Calculated properties

With LAK, we obtain for Fr4TlBr5 in I4 (remark: doubtful: it includes the strain energy of another functional's geometry) a formation energy per atom of -1.88 eV per atom.

With r2SCAN meta-GGA, we obtain for Au3Ge2 in P-1 (remark: doubtful: it includes the strain energy of another functional's geometry) a formation energy per atom of 0.11 eV per atom.

With DFT-LDA, we obtain for Sn2GeSe4 in C2/m a formation energy per atom of -0.26 eV per atom.

With HSE06 hybrid DFT, we obtain for Cs2BaZnCdS4 in Cm a formation energy per atom of -1.31 eV per atom.

Calculations on Po4S5O3 in P-43m with DFT-LDA (remark: doubtful: it includes the strain energy of another functional's geometry) yield a formation energy per atom of -0.20 eV per atom.

Calculations on FeNi6 in R-3 with r2SCAN+rVV10 yield a formation energy per atom of -0.05 eV per atom.

Calculations on B5PAs3Sb in R3m with DFT-LDA (remark: doubtful: it includes the strain energy of another functional's geometry) yield a formation energy per atom of 0.03 eV per atom.

Calculations on Pt3TeSe3S2 in Cm with rev-vdW-DF2 yield a formation energy per atom of -0.38 eV per atom.

Calculations on Pd7Cu4Ga in P-3m1 with PET-OMAD-S (machine-learned potential) yield a formation energy per atom of -0.22 eV per atom.

Calculations on WMoCr in P4/nmm with DFT-LDA (remark: doubtful: it includes the strain energy of another functional's geometry) yield a formation energy per atom of 0.10 eV per atom.

With r2SCAN+SOC, we obtain for Mo3Al2C in P4132 (remark: doubtful: it includes the strain energy of another functional's geometry) a formation energy per atom of -0.22 eV per atom.

With optB88-vdW, we obtain for Mg3Y3CuSi2 in P-62m (remark: doubtful: it includes the strain energy of another functional's geometry) a formation energy per atom of -0.53 eV per atom.

With PET-OMAD-S+D3(BJ) (machine-learned potential), we obtain for Mg3SeS2 in Pm a formation energy per atom of -1.39 eV per atom.

Calculations on Ag2HgSiOTe3 in Cm with SevenNet-0 (machine-learned potential) yield a formation energy per atom of -0.38 eV per atom.

Calculations on ordered MoSe1.5S0.5 in P-1 with HSE06+D3(BJ) yield a formation energy per atom of -0.64 eV per atom.

Calculations on TaRhCu4 in F-43m with GGA-PBEsol yield a formation energy per atom of -0.14 eV per atom.

Calculations on Fe8Co6MnNi in Fmmm with r2SCAN meta-GGA yield a formation energy per atom of -0.15 eV per atom.

Calculations on CdSnAsP in I212121 with HSE06 hybrid DFT (remark: doubtful: it includes the strain energy of another functional's geometry) yield a formation energy per atom of -0.15 eV per atom.

Calculations on wurtz-stannite Cu2HgSiS4 with HSE06 hybrid DFT yield a formation energy per atom of -0.51 eV per atom.

With GGA-PBEsol, we obtain for CoNiInSb in P21 a formation energy per atom of 0.03 eV per atom.

With SevenNet-l3i5+D3(BJ) (machine-learned potential), we obtain for ordered BaAg2SnSe0.5S2.5Te in P1 a formation energy per atom of -0.75 eV per atom.

With HSE06 hybrid DFT, we obtain for Hf2GaN in R3m (remark: doubtful: it includes the strain energy of another functional's geometry) a formation energy per atom of -1.15 eV per atom.

Calculations on La2AsSe in I41/amd with MS1 (remark: doubtful: it includes the strain energy of another functional's geometry) yield a formation energy per atom of -1.92 eV per atom.

Calculations on CaScTaIr2 in I-4m2 with MS-B86bl (remark: doubtful: it includes the strain energy of another functional's geometry) yield a formation energy per atom of -0.52 eV per atom.